Computed values

With HSE06//r2SCAN+rVV10, we obtain for the reaction H(surface) + 1/2 F2(g) → F(surface) + 1/2 H2(g) on Si(110):H, one H on each top Si atom, after substituting F for 4.8 H per nm² (1.25 nm² cell) (remark: r2SCAN+rVV10 missed its lab check on metals) a mean ΔE_rxn from zero up to this coverage of -3.71 eV.

Calculations on a Ga atom (bonded to 4 O; 3.74 Å from the defect) at an O vacancy (charge +2; the missing O was bonded to 3 In and 1 Ga; nearest metals In at 2.2 Å, Ga at 2.2 Å, In at 2.4 Å, In at 2.9 Å and Zn at 3.5 Å) in amorphous InGaZnO4 with HSE06 on r2SCAN geometries (remark: such values missed their lab check; a learned potential made the glass) yield a ⁷¹Ga quadrupolar coupling constant C_Q of 10.3 MHz.

Calculations on H* on Mo(110) with 7.1 pre-adsorbed Cl* per nm² (1.12 nm² cell) with optB88-vdW//rev-vdW-DF2 (remark: the same calculation in rev-vdW-DF2 missed its lab check on clean surfaces) yield a formation energy with H2(g) as the reference state of -0.22 eV and a ΔE_ads relative to the clean surface (positive = weaker adsorption) of 0.45 eV.

Calculations on an O atom (bonded to 2 In, 1 Ga and 1 Zn; 3.53 Å from the defect) at interstitial H (charge +1; as a hydroxyl; nearest metals Zn at 2.3 Å, Ga at 2.4 Å, Zn at 2.7 Å, In at 2.8 Å and Ga at 2.9 Å) in a-InGaZnO (In:Ga:Zn = 3:1:2) with r2SCAN (remark: not checked against measurements; a learned potential made the glass; without the cell's charged background, about 0.2 eV higher per unit of positive charge; with the core hole its sign may differ) yield an initial-state O 1s core-level binding energy shift relative to the O average in the defect-free film of 0.08 eV and an initial-state chemical shift of the O 1s XPS binding energy from the same atom's defect-free value of 0.10 eV.

Calculations on Na on Al's site in α-Al2O3 (space group R-3c) (charge -2, no free-carrier scattering, 1e20 defects/cm³, averaged over directions) with PBEsol (partly with r2SCAN force constants) + T-matrix and Boltzmann transport (remark: the same calculation in r2SCAN missed its lab check on dopants that give free carriers) yield a lattice thermal conductivity at room temperature with defect scattering from the mass difference only of 36.4 W/(m·K).

With r2SCAN+rVV10, we obtain for Sr-doped anatase TiO2 with 1 Sr on the Ti sublattice and 2 H at interstitial sites per 16 f.u. (lowest arrangement found, stress-free, space group C2, the ideal anatase cell's axes a ≤ b) (remark: not checked against measurements) a lattice constant a of 3.767 angstrom, a lattice parameter b of 3.767 angstrom, a lattice constant c of 10.063 angstrom, a volume per formula unit of 35.71 Å³ and a max(abs(α − 90°), abs(β − 90°), abs(γ − 90°)) of 0.2 deg.

Calculations on Pbca HfO2 doped with 6.25% Si on the cation sublattice plus 3.12% uncompensated vacancies on the O sublattice (stress-free, one quasi-random Hf30Si2O62 cell) with HSE06 on r2SCAN+rVV10 geometries (remark: not checked against measurements) yield an energy referenced to the polar Pca21 structure of 6.9 meV per formula unit.

With r2SCAN + transition-state theory with r2SCAN vibrations, we obtain for monoclinic intermetallic CuAl (space group C2/m, #12) (0.2 at.% excess Al, cell with β = 125°) (remark: this method missed its lab check on diffusion in compounds; leaves out a mechanism that could be faster; a lower path may exist) an E_a of the net-transport (non-tracer) diffusivity of Cu along b at 300 °C of 1.63 eV, a log10 D_Cu (cm²/s) at 100 °C, ∥ b, net transport, not tracer of -24.7, a log10 D_Cu (cm²/s) at 300 °C, ∥ b, net transport, not tracer of -17.0, a log10 D_Cu (cm²/s) at 400 °C, ∥ b, net transport, not tracer of -14.9, a D_0,b(Cu), net-transport diffusion coefficient, not tracer of 0.002 cm²/s and a V_a of D_Cu parallel to the b-axis (net-transport diffusivity, not tracer) of 0.61 atomic volumes.

With r2SCAN+rVV10, we obtain for the reaction O-H* + HfI4 → O-HfI3* + HI at a full inhibitor layer of ethanol (bound by EtOH + OH* → C2H5O* + H2O; 5.9 per nm²), less one molecule per cell, on amorphous HfO2 film surface with an areal OH density of 6.7/nm² (1.19 nm² cell) (remark: an unconfirmed saddle; one patch of a glass that a learned potential made) a H–I distance of the forming or breaking bond in the activated complex of 1.68 angstrom, a Hf–O distance of the forming or breaking bond in the activated complex of 1.89 angstrom, an O–H distance of the forming or breaking bond in the activated complex of 1.65 angstrom and a Hf–I distance of the forming or breaking bond in the activated complex of 4.26 angstrom.

With optB88-vdW on rev-vdW-DF2 geometries, we obtain for an ordered monolayer of the sulfonic acid C8H18O3S (R-SO3H → RSO3* + ½ H2, R = octyl) on clean tungsten (110) surface (4.72 molecules per nm², 1 per cell) (remark: not checked against measurements) an average reaction energy per adsorbate (uncoated surface and gas as reference, negative = favourable) of -3.46 eV.

With PBEsol ΔSCF on r2SCAN+rVV10 geometries, we obtain for a surface Co atom (bonded to 9 Co, and to P of the adsorbate; 0.1 Å above the adsorbate-free surface's top heavy atom) beside reacted PH3 (split into PH2 (on Co) and H (on Co)) on bare Co(0001) surface (coverage 1.19 per nm²) (remark: its lab check passed, but had no case like this; its calibration, in a metal, may not carry over; other products may be lower; about the mean of a spin-split line) a Co 2p3/2 core-level binding energy (CLBE, Fermi-level reference, aligned to one measured peak) of 778.28 eV.

Calculations on the gas-phase dissociation GeHI2 → GeI2 + H with CCSD(T)//ωB97X-D3(BJ) (remark: not checked against measurements) yield a BDE at 0 K of 1.50 eV.